Compound	Symmetry	Case	Functional	Calculated E_gap [eV]
BaCd3Se4	P63/mmc	on the lattice of BaCa3Se4	TASK	1.52
ScPd₂In₂	P-3m1	-	HSE06	0.00